DFT results

amorphous InGaZnO$_4$ generated with a cooling rate of 270 K/ps, O atom (neighbours Zn at 1.97 Å (which has 4 O), In at 2.18 Å (6 O), In at 2.21 Å (5 O), In at 2.27 Å (4 O); 2.56 Å from the defect) at an O vacancy holding one H (charge 0; as H on metal; the missing O was bonded to 2 In and 1 Ga; nearest metals In at 2.0 Å, Zn at 2.2 Å, Zn at 2.6 Å, Zn at 2.7 Å and Ga at 2.9 Å) / LAK on r2SCAN geometries (remark: not checked against measurements; a learned potential made the glass; it may ionize in a larger cell) / isotropic ¹⁷O hyperfine coupling -142 MHz / principal ¹⁷O hyperfine value (smallest in size) -128 MHz / principal ¹⁷O hyperfine value (middle in size) -129 MHz / principal ¹⁷O hyperfine value (largest in size) -169 MHz